Calculated properties

| formula | space group | case | theory | ionization potential [eV] |
|---|---|---|---|---|
| monoclinic SrS2 (strontium disulfide) | C2/c, monoclinic | (010) facet, 6.7-Å-thick slab | PBEsol | 3.96 |